Computed values

Compound; Symmetry; Case; Functional; Remark; Result
Ti2CoGe2; P4/mbm; (100) surface, 12.1 Å thick layer; DFT-PBEsol; -; workfunction 4.00 eV
Pt8Ti; I4/mmm; Au replacing Ti, 12.5% Au doping; DFT-r2SCAN; -; density of states within about 0.4 eV of the Fermi energy 0.863 states/eV per atom
NiSr2H5; I4mm; -; MACE-MPA-0 (machine-learned potential); -; mean atomic volume 13.3 Å³ per atom
AlGa5P4As2; Cm; (010) surface, 11.7 Å thick layer; HISS+SOC; -; calculated Eg (direct) 2.525 eV
AlInSc; -; (11-20)-oriented film, thickness ≈ 14 Å; HISS; -; calculated E_gap 0.00 eV
HfZrGe2As2; P4mm; neutral Xe interstitial, 24-atom cell, from the pure elements; DFT-r2SCAN; -; defect formation enthalpy ΔHf 8.71 eV
Sr2CrNbO6; C2/m; neutral O interstitial, 30-atom cell, from the pure elements; r²SCAN+rVV10; "not the ground state; doubtful: it includes the strain energy of another functional's geometry"; defect formation enthalpy ΔHf 1.51 eV
ZrTiN; Pmmn; Hf substituting for Zr, 12.5% Hf; rVV10; -; density of states within about 0.4 eV of the Fermi energy 0.707 states/eV per atom